First-principles data

We ran DFT (LDA) on the (10-10) surface of Ca2CdO3 in P-3m1 (5.9 Å film) and found that its calculated band gap is 1.70 eV.
We ran DFT-r2SCAN on Ru4Al7Sb in P-1 (two solute atoms far from each other) (remark: doubtful: the cells may differ in a second way, such as a distortion that only some of them made, so their differences needn't come from the stated change) and found that its interaction energy of the pair (negative for attraction) is -0.712 eV.
We ran rev-vdW-DF2 on Al substituting for Zn (site 4 of 4) in Be2Zn4SeTe5 in Cm (1 in 12) (remark: doubtful: it includes the strain energy of another functional's geometry) and found that its substitution energy is 1.09 eV.
We ran DFT-HSE06 on Zr2Ti5N7 in R-3m and found that its density of states within about 0.4 eV of the Fermi level is 0.316 states/eV per atom.
When Co5NiAl6 in Immm is calculated with HISS (remark: doubtful), the volume is 12.0 Å³/atom.
We ran PBEsol+DMFT on Fe3Ir in R-3m and found that its largest lasting moment of a d shell in the paramagnet is 2.339 μB and its largest instantaneous moment of a d shell is 2.656 μB.
We ran r2SCAN+SOC on the (10-10) surface of Mg3Y3PtPd2 in P-62m (12.6 Å film) and found that its work function is 3.11 eV.
When ordered In0.25Al0.75As0.75Sb0.25 in R3m is calculated with DFT-HSE06, the calculated smallest direct gap is 1.238 eV.
When S_O in CaScAsO in Pmma (1 out of 8) is calculated with DFT-HSE06, the calculated widest gap near the Fermi level is 0.615 eV and the calculated gap between filled and empty levels is 0.615 eV.
When the (110) face of BaCd in Pm-3m (8.8 Å thick) is calculated with TASK, the density of states within about 0.2 eV of the Fermi level is 0.851 states/eV per atom.
We ran DFT-r2SCAN on a (100) film of Sr2CoPtO6 (about 8 Å thick, with S for the outermost O) and found that its net magnetic moment is 0.35 μB/atom.
When W_Nb in NbAu2 in P6/mmm (1 out of 9) is calculated with DFT-r2SCAN (remark: doubtful), the substitution energy is 2.11 eV.
When an isolated sheet of ScSbSe2Te in Cm (2L) is calculated with HSE06+D3(BJ), the calculated band gap is 0.53 eV.
When the (100) face of NiBi4 in P4/nbm (13.0 Å thick) is calculated with DFT-HSE06, the calculated band gap is 0.00 eV.
When SrAgAl2Si in Imm2 is calculated with DFT-PBEsol, the formation energy is -0.34 eV/atom.
When CsRbCaH4 in Cmcm is calculated with r2SCAN+rVV10 (remark: doubtful: it includes the strain energy of another functional's geometry), the formation energy is -0.46 eV/atom.
We ran DFT-r2SCAN on the (110) face of TaAu2Cu in P4/mmm (6.2 Å thick) and found that its surface energy is 1.67 J/m2.
We ran DFT-HSE06 on a neutral Mg vacancy (next to 9 Mg and 3 Ni) in Mg5Ni in P-62m (36-atom cell, Ni-rich) (remark: doubtful: it includes the strain energy of another functional's geometry) and found that its formation energy is 1.03 eV.
We ran vdW-DF2 on neutral Sn_Au in AuSn4Sb3 in Pmn21 (32 atoms/cell) and found that its density of states within about 0.4 eV of the Fermi level is 0.328 states/eV per atom.
When Ni4Cu3Al7 in Amm2 is calculated with DFT-HSE06, the formation energy is -0.52 eV/atom.
When ZrSe2 in C2/m is calculated with DFT-r2SCAN, the volume is 21.9 Å³/atom.
We ran PET-OMAD-S (machine-learned potential) on Al6P2As3Sb in Pmm2 and found that its volume is 22.9 Å³/atom.
When the (010) surface of Au6AgIn3 in P21/m (4.6 Å film) is calculated with optB86b-vdW (remark: doubtful: it includes the strain energy of another functional's geometry), the surface energy is 0.84 J/m2.
We ran DFT-HSE06 on Ga_Si (site 1 of 8) in GeSi8C in R3m (1 out of 32) and found that its substitution energy is 0.86 eV.